Computed values

Task: estimate the ωB97X-D3(BJ) result for gaseous Ir(PMe3)⁻ (singlet, anion of: (trimethylphosphine)iridium) (remark: a ground state's spin is unsure; more diffuse functions might bind the anion more; the ion is at best metastable).
Answer: Ir-P distance 2.056 Å